Simulation summary

| Compound | Space group | System | Theory | Remark | Result |
|---|---|---|---|---|---|
| an N vacancy near the interface of Si3N4 on Si(001) | - | 0.1 Å into the Si from interface 1 | TASK | one site in one model; shallow levels aren't counted | charge state of lowest formation energy with EF at the silicon valence band edge 1 e; stable charge state with the Fermi level at the conduction band minimum of Si -1 e |
| amorphous TiO2 with 4.1 OH per 100 Å² of surface | - | bis(ethylcyclopentadienyl)ruthenium adsorbed on a full inhibitor layer of acetic acid (bound by AcOH + OH* → C2H3O2* + H2O; 4.1 per nm²), simulation cell cross-section 1.46 nm² | transition-state theory on optB88-vdW//r²SCAN+rVV10 | not checked against measurements; one patch of a glass that a learned potential made; with estimated vibrations | Arrhenius activation energy of molecular desorption at 250 °C 1.16 eV; lg(k_des/s⁻¹), molecular desorption, T = 150 °C 4.4; lg(k_des/s⁻¹), molecular desorption, T = 250 °C 7.1; lg(k_des/s⁻¹), molecular desorption, T = 350 °C 8.9 |
| monoclinic hafnium oxide | P21/c | vacant oxygen site, charge -1, spin 1/2, on the O site with 4 Hf at a mean 2.20 Å, about C1 symmetry, nucleus: Hf with 6 O at 2.02 to 2.29 Å, 3.27 Å from the atom with the most spin | HSE06 | hardly checked against measurements for such a metal; the orbital term is left out, and may be large; the isotropic part lacks core polarization | A_iso(¹⁷⁷Hf) -4.31 MHz; ¹⁷⁷Hf dipolar HFC A_dip (A∥ = A_iso + 2A_dip) 3.47 MHz |
| a-InGaZnO4 (cooling rate 270 K/ps) | - | Ga atom (bonded to 5 O; 3.80 Å from the defect) at an O vacancy holding one H (charge +1; as H on metal; the missing O was bonded to 1 In and 2 Zn; nearest metals Zn at 1.8 Å, In at 2.2 Å, Zn at 2.3 Å, In at 2.8 Å and Ga at 3.1 Å) | r2SCAN | such values missed their lab check; a learned potential made the glass; includes a lasting rearrangement of the glass | ⁷¹Ga NMR quadrupolar coupling parameter C_Q 13.7 MHz; quadrupole asymmetry parameter η 0.74 |
| IrAl intermetallic | Pm-3m | unsupported Ø 0.49 nm nanowire with [110] axial orientation, made, 6 atoms per unit cell, composition Al3Ir3 | r2SCAN | not checked against measurements; magnetic here, unlike the bulk, perhaps spuriously | energy ΔE above the bulk crystalline phase (T = 0 K) 1.963 eV per atom; (E − E_bulk)/A at 0 K (A the nominal surface area) 2.88 J/m2 |
| fcc Ir Σ5 (310)[001] symmetric tilt grain boundary with S segregant | - | interstitial solute, N/A = 1.07 nm⁻² | r2SCAN | - | nearest-neighbour S–Ir spacing (minimum) 2.27 Å; Bader charge qB of the S impurity -0.29 e; grain boundary expansion relative to the clean boundary, measured along the boundary normal 0.11 Å |
| Si–N bond cleavage in Si(OH)3-NH2 (silicon nitride cluster model) via acid hydrolysis with aqueous H3O⁺ | - | 1 further explicit water, etchant at 1 mol/L, associative path | ωB97M-V/SMD//B3LYP-D4 | this method missed its lab check; with so few waters the separated reactants lie too high, so the etchant seems too reactive | electronic energy of the pre-reaction complex with respect to the separated reactants -89.3 kJ mol⁻¹; electronic energy of the first saddle point (Si–O bond formation) measured from the separated reactants -84.5 kJ mol⁻¹; ΔE_elec of the intermediate (adduct) vs. separated reactants -99.7 kJ mol⁻¹; electronic energy of TS2 (Si-N bond cleavage and H transfer) relative to the separated reactants -45.0 kJ mol⁻¹; ΔE_elec of the product complex vs. separated reactants -153.5 kJ mol⁻¹ |
| otherwise H-covered Si(001)-2×1 | - | band of the antisymmetric B-H stretch of BH2 bonded to Ge and Si (one mode per cell) at the reacting site after the step B2H6(g) → BH3* + BH3(g) (at the two atoms of one dimer (bare Si and bare Ge)), 2.4 nm² cell | r²SCAN+rVV10 | not checked against measurements; this method's intensities are noisy on Si and Ge, and weak ones by twofold or more; the product may have lower forms | IIR per cell (E ⊥ surface) 0.0 km/mol |
| IrCp(CO)2 adsorbed on Si-terminated IrSi(011) (axes b < a < c) | - | - | RPBE//rev-vdW-DF2 | the same calculation in rev-vdW-DF2 missed its lab check | adsorption energy ΔE_ads (exothermic negative) -0.33 eV; formation energy (reference phases: Ir(s), CH4(g), H2O(g), H2(g)) 10.36 eV |
| amorphous SiO2 with 4.1 OH per 100 Å² of surface | - | reaction O-H* + Ru(tmm)(CO)3 → O-Ru(CO)3(tmm·H)* (Ru(tmm)(CO)3 = tricarbonyl(trimethylenemethane)ruthenium) at a full inhibitor layer of 1,3-dimethylimidazol-2-ylidene (bound by IMe + H* → C5H9N2*; 0.7 per nm²), simulation cell cross-section 1.45 nm² | r²SCAN+rVV10 | one patch of a glass that a learned potential made; the slab has a lower form | Bader atomic charge of the O atom taking part in the reaction, at the transition state -1.46 e; Bader atomic charge of the H atom taking part in the reaction, at the transition state 0.56 e; Bader atomic charge of the Ru atom taking part in the reaction, at the transition state 0.98 e; Bader atomic charge of the C atom taking part in the reaction, at the transition state -0.19 e |
| 2-atom gold nucleus on the clean GaN(10-10) surface | - | most stable isomer not lying flat on the surface | r²SCAN+rVV10 | - | minimum intra-cluster Au-Au bond length 2.48 Å; d_min(N_surf) 2.13 Å; net Bader charge of the cluster -0.19 e; ms of the cluster (Hirshfeld, net) 0.0 μ_B; cluster/support interaction energy with the isolated cluster kept at its adsorbed geometry (positive for attraction) 2.49 eV |
| C substituting for Si at the coincidence interface of tetragonal MoSi2(110) with Si-terminated 3C-SiC(111) | - | interfacial solute density of one atom per 0.71 nm², 4:9 surface cells in coincidence at 0.1°, SiC side strained by -2% and -2.3% | RPBE | the same calculation in r2SCAN missed its lab check; an idealized interface, with no sites tried inside the SiC; a lower, rearranged form isn't counted; includes a transfer of charge that parted faces wouldn't have | effect of solute on work of separation, per solute atom, Rice-Wang (positive = cohesion-enhancing, negative = embrittling), SiC-side fracture surface carrying the solute -0.38 eV |
| bare Co(0001) | - | O atom (in CO; bonded to C) of reacted Mo(CO)6 (split into C5MoO5 (on Co) and CO (on Co)), coverage 1.19 per nm² | PBEsol ΔSCF on r²SCAN+rVV10 geometries | not checked against measurements; other products may be lower | O 1s XPS chemical shift (work function of the adsorbate-free surface added) from O bound to C in gas-phase molybdenum hexacarbonyl -3.91 eV |
| gaseous Al(PH3)⁻ | - | triplet, anion of: (phosphine)aluminium | ωB97X-D3(BJ) | - | q_Hirshfeld(Al) -0.79 e; Hirshfeld charge on PH3 -0.21 e; Hirshfeld spin population on the Al atom 1.43; Hirshfeld ρ_spin(PH₃) 0.57 |
| TiN(111), with a full layer of O in the places of the next N, and H on one O in three | - | surface O atom (bonded to 3 Ti; accepting an H bond from F; 0.1 Å below the adsorbate-free surface's top heavy atom; one of 2 alike) beside reacted hexafluorobutadiene (split into C4HF5 (with H from the slab, with no bond to the surface) and HF (with H from the slab, with no bond to the surface)), coverage 1.08 per nm² | PBEsol ΔSCF on r²SCAN+rVV10 geometries | its lab check passed, but had no case like this; an idealized termination; other products may be lower | binding energy of the O 1s photoemission line (zero at the Fermi level, calibrated using one measured line) 530.29 eV |
| TaNiAs | Pnma | r2SCAN structure, axes b < a < c | LAK | - | ballistic conductance per unit area across the (111) plane 0.153 ×10¹⁵ S/m² |
| diamond-cubic Ge | Fd-3m | W on Ge's site, neutral, 2 unpaired electrons, 1e20 defects/cm³ | r²SCAN + T-matrix and Boltzmann transport | this method missed its lab check; leaves out scattering by the defect's spin or reorientation | average rate of phonon scattering by defects at 0.5 THz 0.059 ns⁻¹; average rate of phonon scattering by defects at 1 THz 1.2 ns⁻¹; average rate of phonon scattering by defects at 1.5 THz 13 ns⁻¹; average rate of phonon scattering by defects at 2 THz 110 ns⁻¹; average rate of phonon scattering by defects at 3 THz 60 ns⁻¹; average rate of phonon scattering by defects at 4 THz 15 ns⁻¹ |
| WSF3⁺ + F + 2e⁻ channel in electron ionization of gaseous WSF4 | - | - | r²SCAN-D4//ωB97X-D3(BJ) | not checked against measurements | 0 K thermochemical threshold energy 13.51 eV |
| V_O–H complex near the a-Al2O3/a-InGaZnO4 interface | - | in the amorphous InGaZnO4, 0.7 Å away from interface 2 | HISS | one site in one model; a lower structure may be missing; the passivant doesn't stay bonded at the defect; an unsure charge correction; not checked against measurements | binding energy with respect to atomic H (positive = exothermic binding) at EF = EV of amorphous InGaZnO4 6.24 eV; binding energy of H relative to a free H atom (positive if bound), Fermi level at midgap of amorphous InGaZnO4 4.46 eV |
| the gas-phase abstraction PtF6 + SiH3 → PtF5 + SiH3F | - | - | PBE0-D3(BJ)//ωB97X-D3(BJ) | the same calculation in ωB97M-V missed its lab check on transition metals' reaction enthalpies; strong spin-orbit coupling is left out | heat of reaction ΔH at 298 K -404.6 kJ mol⁻¹ |
| tantalum | Im-3m | [1-11] step on the (110) surface, non-reconstructed (4 3 -1) vicinal slab, 1 ML step height, 9.4 Å terrace width | PBEsol | the same calculation in r2SCAN+rVV10 missed its lab check | E_step per period along the step 523 meV; step energy per unit length 183.9 meV/Å |
| gas-phase ion-pair formation e⁻ + AlH(OEt) → AlH⁻ + OEt⁺ (rearranged) + e⁻ | - | - | B2GP-PLYP-D3(BJ)//ωB97X-D3(BJ) | not checked against measurements | 0 K thermochemical threshold energy 9.67 eV |
| bare Ru(0001) | - | reaction [C5H7O2]* + Ru(C6H6)(chd) → [C5H7O2]Ru(C6H6)* + chd (Ru(C6H6)(chd) = (benzene)(1,3-cyclohexadiene)ruthenium) at a full inhibitor layer of acetylacetone (enol) (bound by Hacac → C5H7O2* + ½ H2; 2.5 per nm²), 1.57 nm² cell, gas at 10 Pa | transition-state theory on r²SCAN+rVV10 | not checked against measurements; from a constrained structure, not a true saddle; with estimated vibrations | log10 of the pre-exponential factor for the reaction from the adsorbed state in s⁻¹ at 250 °C 12.9; log k (base 10, k in s⁻¹) for the surface reaction from the adsorbed state at 250 °C -15.1 |
| second transition state in the aqueous cleavage of the Si-Si bond of Si(OSiH3)2(SiH3)-SiH3 (a cluster model of silicon under its native oxide) by water | - | 3 further explicit waters, in pure water, direct path with no adduct; at this point: 3 H transfers | ωB97M-V/SMD//B3LYP-D4 | - | IAO partial charge of the central Si 1.50 e; IAO charge q(Si) of the leaving atom -0.09 e |
| krypton–tellurium neutral-atom pair in isolation | - | lowest-energy state found, with respect to the isolated atoms | scalar-relativistic CCSD(T) | not checked against measurements | interaction energy ΔE_int at 1.5 Å 36.41 eV; interaction energy ΔE_int at 1.6 Å 25.06 eV; interaction energy ΔE_int at 1.8 Å 11.84 eV; interaction energy ΔE_int at 2 Å 5.668 eV; interaction energy ΔE_int at 2.2 Å 2.865 eV; interaction energy ΔE_int at 2.4 Å 1.654 eV |
| Ni(100) surface carrying 8.3 adsorbed hydrogen atoms per nm², with no termination before adsorption | - | 0.96 nm^2 surface supercell | RPBE//r²SCAN+rVV10 | its electronic state is in doubt; r2SCAN+rVV10 missed its lab check on level shifts | φ 4.86 eV; work function change upon surface modification 0.08 eV |
| gas-phase reaction ZnMe(OiPr) → Zn(OiPr) + Me | - | - | ωB97M(2)//PBE0-D3(BJ) | the same calculation in ωB97M-V missed its lab check | bond dissociation enthalpy, ΔH_298 320.7 kJ mol⁻¹ |
| alpha-alumina | R-3c | interstitial carbon, charge +1, spin 1/2, about C1 symmetry, nucleus: O with 1 C at 1.45 Å and 3 Al at 1.94 to 2.08 Å, 1.45 Å from the atom with the most spin | DD-PBE0 on HSE06 geometries | this charge is never the stable one | isotropic ¹⁷O hyperfine constant A_iso -9.46 MHz; ¹⁷O anisotropic HFCC A_aniso (A∥ = A_iso + 2A_aniso) -9.01 MHz; ¹⁷O NQCC -6.81 MHz; atomic spin population (Voronoi partitioning) 0.046 electrons |
| amorphous indium gallium zinc oxide with an atomic ratio of In:Ga:Zn = 1:2:1 | - | O atom (neighbours Zn at 1.86 Å (which has 3 O), Ga at 1.94 Å (6 O), Zn at 1.97 Å (4 O); 2.3 Å from the defect) at interstitial H (charge 0; as H on metal; nearest metals Zn at 1.7 Å, Zn at 2.6 Å, Ga at 2.9 Å, Ga at 3.2 Å and Zn at 3.3 Å) | HSE06 on r²SCAN geometries | a learned potential made the glass; the structure isn't a minimum in HSE06; this form is never the stable one in HSE06 | site-projected s spin magnetisation (PAW sphere) 0.008 electrons; p spin population ρp inside the atom's PAW sphere 0.217 electrons |
| amorphous Hf2Si2O5N2 | - | reaction Si-N + NH3 → Si-NH2 + H-N of one molecule with one Si-N bond, at the bond with the lowest transition state found | r²SCAN+rVV10 | barely checked against measurements; a learned potential made the glass; probably about 0.2 eV too low, to judge by coupled cluster on molecules; the search is unsure in glasses with a metal; a higher saddle may lie on the way; includes the molecule's move from another atom, where it may react more easily | transition-state energy above the molecule's lowest state beside the bond 0.41 eV |
| CH3NC(CH3)NC adsorbed on the Cu(111) surface | - | - | rev-vdW-DF2 | this method missed its lab check | formation energy E_f with respect to gaseous CH4, NH3 and H2 5.67 eV |
| conversion of the ring species cyclo[C(CHCH)CCHCHCH]* to cyclo[C(CCH)CCHCHCH]* with release of H* onto Rh(211) | - | - | harmonic transition-state theory on RPBE//rev-vdW-DF2 | - | decadic logarithm of the forward rate coefficient in s⁻¹ at 200 °C 8.7; decadic logarithm of the forward rate coefficient in s⁻¹ at 300 °C 9.5; decadic logarithm of the forward rate coefficient in s⁻¹ at 400 °C 10.1; log₁₀(k_−1/s⁻¹), reverse step, per site with θ = 1 for each reacting adsorbate, T = 300 °C 6.9 |